Computed values

PBEsol on HSE06 geometries predicts that Li_Al-Sc_Al in wurtzite aluminum nitride (No. 186) (charge -1, spin 1/2, about Cs symmetry, nucleus: Al with 4 N at 1.88 to 1.91 Å, 2.92 Å from the atom with the most spin) (remark: the isotropic part lacks core polarization) has an isotropic ²⁷Al hyperfine coupling a of 7.21 MHz and an axial ²⁷Al hyperfine coupling b (A∥ = a + 2b) of 0.39 MHz.